Calculated properties

DFT (LDA) predicts that Ni<sub>3</sub>Li (I4/mmm, no. 139) has a computed band gap E<sub>g</sub> of 0.00 eV.
hybrid DFT (HSE06) predicts that In4Al3P4As3 (R3m) has a computed band gap E<sub>g</sub> of 1.57 eV.
hybrid DFT (HSE06) predicts that BeAg2HfS4 (#121) has a computed band gap E<sub>g</sub> of 2.90 eV.
hybrid DFT (HSE06) predicts that In<sub>3</sub>B<sub>2</sub>SbAs<sub>4</sub> (Imm2, no. 44) has a computed band gap E<sub>g</sub> of 0.00 eV.
PBEsol+DMFT predicts that BaSrRhSi (R3m, no. 160) has a computed band gap E<sub>g</sub> of 0.00 eV.
rMS-RPBEl gives Pt<sub>3</sub>Ag<sub>5</sub> (P4/mmm, no. 123) a computed band gap E<sub>g</sub> of 0.00 eV.
DFT (LDA) predicts that Sc<sub>4</sub>Ru (R-3m, no. 166) has a computed band gap E<sub>g</sub> of 0.00 eV.
DD-PBE0 gives B<sub>2</sub>PAs (R3m, no. 160) a computed band gap E<sub>g</sub> of 1.63 eV.
revPBE0 gives ordered Cs<sub>0.5</sub>K<sub>2.5</sub>Sb (P3m1, no. 156) a computed band gap E<sub>g</sub> of 1.50 eV.
r2SCANh gives MgLi<sub>2</sub>SiTe<sub>4</sub> (I-42m, no. 121) a computed band gap E<sub>g</sub> of 2.37 eV.
hybrid DFT (HSE06) predicts that SbAsTe<sub>3</sub> (P2<sub>1</sub>/m, no. 11) has a computed band gap E<sub>g</sub> of 0.57 eV.
DFT (LDA) gives Pd<sub>3</sub>Ni<sub>3</sub>Ag<sub>2</sub>AuSn<sub>6</sub> (R3, no. 146) a computed band gap E<sub>g</sub> of 0.00 eV.
hybrid DFT (HSE06) gives Pd8Sn2Bi (C2/m) a computed band gap E<sub>g</sub> of 0.00 eV.
DFT (PBEsol) predicts that VTi2SiC4 (P3m1) has a computed band gap E<sub>g</sub> of 0.00 eV.
DFT (r2SCAN) gives germanium ditelluride (Pa-3, no. 205) a computed band gap E<sub>g</sub> of 0.00 eV. In the lab, GeTe2 (amorphous) shows an optical gap of 0.85 eV (film, as-deposited, 100 nm thick, Tauc plot).
SCAN gives Pt2In3 (P-3m1) a computed band gap E<sub>g</sub> of 0.00 eV.
DFT (LDA) predicts that NbSe2 (R3m) has a computed band gap E<sub>g</sub> of 0.00 eV. Measurements on NbSe2 (2H, P63/mmc) find a band gap of 0 eV (a metal, no gap).
DFT (PBEsol) gives Ti<sub>8</sub>Co<sub>4</sub>SnSb<sub>3</sub> (Cm, no. 8) a computed band gap E<sub>g</sub> of 0.00 eV.
DFT (PBEsol) gives Sc<sub>3</sub>VRu<sub>4</sub> (R-3m, no. 166) (+1.5% equibiaxial strain in (0001), other strain components zero) a computed band gap E<sub>g</sub> of 0.00 eV.
r2SCAN0 gives Mg<sub>3</sub>Al<sub>2</sub>S<sub>6</sub> (R3, no. 146) a computed band gap E<sub>g</sub> of 5.23 eV.
HSE12 gives Mg2CoAl (P63/mmc) a computed band gap E<sub>g</sub> of 0.00 eV.
HSEsol gives 2H-CuAlO2 (P63/mmc) a computed band gap E<sub>g</sub> of 3.46 eV.
DFT (LDA) gives beta-ZrSi (Cmcm) (-3% uniaxial strain along [001], other dimensions held) a computed band gap E<sub>g</sub> of 0.00 eV. In the lab, unstrained ZrSi (B27, Pnma) shows a band gap of 0 eV (metallic, no gap).
DFT (r2SCAN) predicts that Cu<sub>2</sub>Ag<sub>7</sub> (P-31m, no. 162) (at p = 12 GPa) has a computed band gap E<sub>g</sub> of 0.00 eV.
HSE06+D3 predicts that Kr (Fm-3m) (at 6 GPa) has a computed band gap E<sub>g</sub> of 9.17 eV. Measurements on Kr (solid, Fm-3m) at ambient pressure find a band gap of 11.7 eV (20 K, optical absorption).
HSE06+D3(BJ) predicts that C12H8N2Te4 (P-1) (-1% biaxial strain in the (001) plane) has a computed band gap E<sub>g</sub> of 0.00 eV.
r2SCAN+SOC gives BaAg<sub>2</sub>GaSe<sub>4</sub> (I-42m, no. 121) a computed band gap E<sub>g</sub> of 0.00 eV.
optB88-vdW gives Mg<sub>2</sub>CuScS<sub>4</sub> (I-42m, no. 121) a computed band gap E<sub>g</sub> of 2.07 eV.
HSE06+D3(BJ) predicts that ZrTiMo2S8 (P-6m2) has a computed band gap E<sub>g</sub> of 0.00 eV.
HSE06+D3(BJ) gives Ga<sub>2</sub>STe<sub>2</sub> (C2/m, no. 12) a computed band gap E<sub>g</sub> of 1.60 eV.
DFT (r2SCAN) predicts that NaSrTiBiO<sub>6</sub> (F-43m, no. 216) (remark: doubtful) has a computed band gap E<sub>g</sub> of 1.40 eV.
DFT (PBEsol) predicts that Mn4P3 (C2/m) (at 12 GPa) has a computed band gap E<sub>g</sub> of 0.00 eV.